DFT results

According to r²SCAN+rVV10, monoclinic Rb<sub>3</sub>Pr<sub>2</sub>HoTe<sub>6</sub> [C2/m] has a m<sub>e</sub>* of 0.50 m_0. According to r²SCAN, orthorhombic PbAl<sub>2</sub>S<sub>4</sub> [Cccm] has a m<sub>e</sub>* of 0.72 m_0.